Computed values

Task: estimate the SevenNet-l3i5 (machine-learned potential) result for Nb3VAs4Te4 (C2, #5) (P = 4 GPa).
Answer: volume 20.1 Å3/atom

Q: What does PET-MAD-S 1.6+D3(BJ) (machine-learned potential) give for GaAl7P2As6 (Pm, #6) (+1% equibiaxial strain in (100))?
A: The volume is 22.2 Å3/atom.